Calculations on the Ta_Mo-N_i pair in Mo (molybdenum) (Im3̄m) (108-atom host supercell) with r²SCAN yield a Ta–N separation in the most stable configuration found of 2.19 angstrom. With ωB97X-D3(BJ), we obtain for the gas-phase protolysis Ta((CH3)3CN)(N(CH3)2)3 + (CH3)3CNH2 → Ta((CH3)3CNH)((CH3)3CN)(N(CH3)2)2 + HN(CH3)2 a d(Ta-N) for the reacting bond of reactant 1 of 2.00 angstrom, a first-reactant Mayer bond order for the Ta–N bond that undergoes reaction of 1.06, a q(Ta) (Hirshfeld, reactant 1) of 0.67 e, a reacting H-N bond distance in reactant 2 of 1.02 angstrom and a Mayer bond index for the H-N bond that reacts in the second reactant of 0.99. With ωB97X-D3(BJ), we obtain for an intermediate of the gas-phase ligand exchange Ta(N(CH3)2)5 + Al(CH3)3 → Ta(N(CH3)2)4(CH3) + Al(N(CH3)2)(CH3)2 (in the singlet state, with the new bonds and those yet to be cleaved) a distance between the Ta and N atoms whose bond is broken in the reaction of 2.31 angstrom, a Mayer bond order of the Ta–N bond broken in the reaction of 0.49, a distance between the Al and C atoms whose bond is broken in the reaction of 2.06 angstrom, a Mayer bond order of the Al–C bond broken in the reaction of 0.71, a r_Ta–C (bond formed during the reaction) of 2.58 angstrom and a Mayer bond index of the Ta-C bond that the reaction creates of 0.50.